r²SCAN+rVV10 predicts that tetragonal MgGaAlTe4 (#82) (T = 300 K) has a frequency at which the normalised accumulated lattice thermal conductivity for 100 nm crystallites reaches 50% of 40 cm⁻¹ and a frequency at which the normalised accumulated lattice thermal conductivity for 100 nm crystallites reaches 90% of 77 cm⁻¹.
r²SCAN gives rhombohedral Sr2Re6S11 (#167) (T = 300 K) a frequency at which the normalised accumulated lattice thermal conductivity for 100 nm crystallites reaches 50% of 36 cm⁻¹ and a frequency at which the normalised accumulated lattice thermal conductivity for 100 nm crystallites reaches 90% of 158 cm⁻¹.
r²SCAN gives monoclinic Zn2Ge2As3P (#5) (T = 600 K) a frequency at which the normalised accumulated lattice thermal conductivity for 100 nm crystallites reaches 50% of 64 cm⁻¹ and a frequency at which the normalised accumulated lattice thermal conductivity for 100 nm crystallites reaches 90% of 137 cm⁻¹.
r²SCAN+rVV10 predicts that Ba4SrS5 (Immm) (at 600 K) has a frequency at which the normalised accumulated lattice thermal conductivity for 100 nm crystallites reaches 50% of 54 cm⁻¹ and a frequency at which the normalised accumulated lattice thermal conductivity for 100 nm crystallites reaches 90% of 110 cm⁻¹.
r²SCAN+U predicts that monoclinic Ag2CuMnO4 (#10) (T = 300 K) has a frequency at which the normalised accumulated lattice thermal conductivity for 100 nm crystallites reaches 50% of 121 cm⁻¹ and a frequency at which the normalised accumulated lattice thermal conductivity for 100 nm crystallites reaches 90% of 296 cm⁻¹.
r²SCAN gives orthorhombic HoScS3 (#62) (T = 300 K) a frequency at which the normalised accumulated lattice thermal conductivity for 100 nm crystallites reaches 50% of 61 cm⁻¹ and a frequency at which the normalised accumulated lattice thermal conductivity for 100 nm crystallites reaches 90% of 259 cm⁻¹.
r²SCAN+U gives orthorhombic Mg3CoO4 (#65) (T = 600 K) a frequency at which the normalised accumulated lattice thermal conductivity for 100 nm crystallites reaches 50% of 187 cm⁻¹ and a frequency at which the normalised accumulated lattice thermal conductivity for 100 nm crystallites reaches 90% of 407 cm⁻¹.
r²SCAN+rVV10 gives rhombohedral SrAl2As2 (#166) (T = 600 K) a frequency at which the normalised accumulated lattice thermal conductivity for 100 nm crystallites reaches 50% of 87 cm⁻¹ and a frequency at which the normalised accumulated lattice thermal conductivity for 100 nm crystallites reaches 90% of 145 cm⁻¹.
r²SCAN predicts that monoclinic YBiO4 (#14) (T = 300 K) has a frequency at which the normalised accumulated lattice thermal conductivity for 100 nm crystallites reaches 50% of 63 cm⁻¹ and a frequency at which the normalised accumulated lattice thermal conductivity for 100 nm crystallites reaches 90% of 242 cm⁻¹.
r²SCAN predicts that monoclinic BaGe(AsO4)2 (#12) (T = 300 K) has a frequency at which the normalised accumulated lattice thermal conductivity for 100 nm crystallites reaches 50% of 99 cm⁻¹ and a frequency at which the normalised accumulated lattice thermal conductivity for 100 nm crystallites reaches 90% of 356 cm⁻¹.
r²SCAN+rVV10 gives orthorhombic Ba2ScAlS5 (#36) (T = 300 K) a frequency at which the normalised accumulated lattice thermal conductivity for 100 nm crystallites reaches 50% of 61 cm⁻¹ and a frequency at which the normalised accumulated lattice thermal conductivity for 100 nm crystallites reaches 90% of 200 cm⁻¹.
r²SCAN+rVV10 gives KAs4O6Br (P6/mmm) (at 300 K) a frequency at which the normalised accumulated lattice thermal conductivity for 100 nm crystallites reaches 50% of 103 cm⁻¹ and a frequency at which the normalised accumulated lattice thermal conductivity for 100 nm crystallites reaches 90% of 233 cm⁻¹.
r²SCAN predicts that SrMnAsF (P4/nmm) (at 600 K) has a frequency at which the normalised accumulated lattice thermal conductivity for 100 nm crystallites reaches 50% of 74 cm⁻¹ and a frequency at which the normalised accumulated lattice thermal conductivity for 100 nm crystallites reaches 90% of 175 cm⁻¹.
r²SCAN+U predicts that NiSbAsO6 (P-31c) (at 300 K) has a frequency at which the normalised accumulated lattice thermal conductivity for 100 nm crystallites reaches 50% of 109 cm⁻¹ and a frequency at which the normalised accumulated lattice thermal conductivity for 100 nm crystallites reaches 90% of 284 cm⁻¹.
r²SCAN+rVV10 gives cubic Rb2SeCl6 (#225) (T = 300 K) a frequency at which the normalised accumulated lattice thermal conductivity for 100 nm crystallites reaches 50% of 47 cm⁻¹ and a frequency at which the normalised accumulated lattice thermal conductivity for 100 nm crystallites reaches 90% of 282 cm⁻¹.
r²SCAN gives monoclinic Gd2Si2O7 (#12) (T = 600 K) a frequency at which the normalised accumulated lattice thermal conductivity for 100 nm crystallites reaches 50% of 77 cm⁻¹ and a frequency at which the normalised accumulated lattice thermal conductivity for 100 nm crystallites reaches 90% of 450 cm⁻¹.
r²SCAN predicts that cubic La6Sb4O12Se3 (#227) (T = 300 K) has a frequency at which the normalised accumulated lattice thermal conductivity for 100 nm crystallites reaches 50% of 36 cm⁻¹ and a frequency at which the normalised accumulated lattice thermal conductivity for 100 nm crystallites reaches 90% of 135 cm⁻¹.
r²SCAN gives hexagonal BaAs2O6 (#193) (T = 300 K) a frequency at which the normalised accumulated lattice thermal conductivity for 100 nm crystallites reaches 50% of 115 cm⁻¹ and a frequency at which the normalised accumulated lattice thermal conductivity for 100 nm crystallites reaches 90% of 354 cm⁻¹.
r²SCAN+U predicts that CaFe2(P2O7)2 (P-1) (at 600 K) has a frequency at which the normalised accumulated lattice thermal conductivity for 100 nm crystallites reaches 50% of 91 cm⁻¹ and a frequency at which the normalised accumulated lattice thermal conductivity for 100 nm crystallites reaches 90% of 512 cm⁻¹.
r²SCAN gives CdGa4As4S (R3m) (at 600 K) a frequency at which the normalised accumulated lattice thermal conductivity for 100 nm crystallites reaches 50% of 77 cm⁻¹ and a frequency at which the normalised accumulated lattice thermal conductivity for 100 nm crystallites reaches 90% of 143 cm⁻¹.
r²SCAN+rVV10 gives rhombohedral TbH2Br (#166) (T = 600 K) a frequency at which the normalised accumulated lattice thermal conductivity for 100 nm crystallites reaches 50% of 73 cm⁻¹ and a frequency at which the normalised accumulated lattice thermal conductivity for 100 nm crystallites reaches 90% of 181 cm⁻¹.
r²SCAN predicts that rhombohedral Lu6WO12 (#148) (T = 600 K) has a frequency at which the normalised accumulated lattice thermal conductivity for 100 nm crystallites reaches 50% of 57 cm⁻¹ and a frequency at which the normalised accumulated lattice thermal conductivity for 100 nm crystallites reaches 90% of 326 cm⁻¹.
r²SCAN+rVV10 predicts that hexagonal K6CoSe4 (#186) (T = 300 K) has a frequency at which the normalised accumulated lattice thermal conductivity for 100 nm crystallites reaches 50% of 37 cm⁻¹ and a frequency at which the normalised accumulated lattice thermal conductivity for 100 nm crystallites reaches 90% of 97 cm⁻¹.
r²SCAN+rVV10 gives monoclinic CsHgAsS3 (#14) (T = 300 K) a frequency at which the normalised accumulated lattice thermal conductivity for 100 nm crystallites reaches 50% of 21 cm⁻¹ and a frequency at which the normalised accumulated lattice thermal conductivity for 100 nm crystallites reaches 90% of 58 cm⁻¹.